First-principles data

According to hybrid DFT (HSE06), an O vacancy near the GeO2-on-Ge(001) interface after H addition to the defect (0.4 Å into the amorphous GeO2 from interface 1) (remark: one site in one model; one charge is only metastable; the passivant doesn't stay bonded at the defect; this method missed its lab check) has a (+3/+2) charge transition level above the Ge VBM of -0.37 eV, a (+3/+1) charge transition level above the Ge VBM of -0.90 eV and a (+2/+1) charge transition level above the Ge VBM of -1.42 eV.
According to B3LYP-D4/C-PCM, the second transition state in the aqueous cleavage of the Si-N bond of Si(NH2)2F-N(SiH3)2 (a cluster model of silicon nitride) by H2PO4⁻ (3 further explicit waters, etchant at 1 mol/L, associative path; at this point: H transfer) has a Si-N bond distance (bond to the leaving group) of 1.736 Å and a magnitude of the imaginary frequency ν‡ of 1014 cm-1.